Ti3V2Ge3 [P63/mcm], (0001) surface by DFT (PBEsol) → surface energy γ 2.2 J m⁻²
cubic carbon(100) covered by hafnium carbide (100) by r²SCAN+rVV10 (remark: this method failed a lab check: work of separation) → W_sep 2.02 J m⁻²
P31c Si3N4(10-10) on P-62m CaP(10-10) by r²SCAN+rVV10 with HSE06 band edges → valence band offset ΔEv (positive if lower in CaP) -1.51 eV, conduction band offset ΔEc (positive if lower in CaP) 3.61 eV
1L-boron nitride/1L-Mo0.25W0.75Te2 by r²SCAN+rVV10 with HSE06 band edges → conduction band offset ΔEc (positive if lower in Mo0.25W0.75Te2) 2.50 eV